Computed values

r2SCAN+rVV10 gives the reaction C=C + NH3 → C(NH2)-CH of one molecule with one C=C bond in hydrogenated amorphous carbon (a-C:H) with 36% H (modelled as C96H54) (at one 1.36 Å bond picked for a low transition state, with the attacked C bonded to 3 C, and the double bond's other C to 3 C at angles of 117° and 124° to the bond, before the molecule comes) (remark: the glass is a bond-switching model) a Bader charge of the attacked C of 0.08 e and a Bader charge of the double bond's other C of -0.13 e.